We ran r²SCAN+rVV10 on r²SCAN geometries on cleavage through a sheet of Bi on Cu sites in the (111) plane of Cu in Fm-3m (18.09 Bi per nm² or 1 per primitive cell of the plane, neutral cell, cut between atomic planes 2.06 Å apart) (remark: not checked against measurements; the guests by themselves already part the crystal) and found that its change in the rigid work of separation per Bi atom (from the pure crystal's) is -0.77 eV, its peak traction (in rigid separation, estimated at r2SCAN's peak opening) is 7.15 GPa and its relative change in the peak traction (from the pure crystal's, estimated at r2SCAN's peak opening) is -70.2 %. When the reaction Rh(C2H4)2(acac)* → Rh(C2H4)(acac)* + C2H4* on Rh(211) precovered with 4.5 Si per nm² (1.78 nm² cell, acac: acetylacetonate) is calculated with r²SCAN+rVV10//rev-vdW-DF2 (remark: the same calculation in rev-vdW-DF2 missed its lab check on clean surfaces' barriers; the slab's lower magnetic state isn't used), the activation barrier from the adsorbed reactant is 0.80 eV and the energy of the transition state relative to the gas-phase reactant is -2.97 eV. When an In atom (bonded to 5 O; 3.60 Å from the defect) at an O vacancy (charge +2; the missing O was bonded to 3 In and 1 Ga; nearest metals In at 2.1 Å, In at 2.2 Å, In at 2.6 Å, Ga at 2.6 Å and In at 3.6 Å) in In-Ga-O in the amorphous phase (In:Ga at. ratio 3:1) is calculated with HSE06 on r²SCAN geometries (remark: such values missed their lab check, which had only other elements; a learned potential made the glass), the quadrupole coupling C_Q of ¹¹⁵In is 243 MHz. When In on Al's site in Ta2AlC in P63/mmc is calculated with RPBE on r²SCAN geometries (remark: not checked against measurements), the solution energy (against bulk In and bulk Al) is 0.85 eV.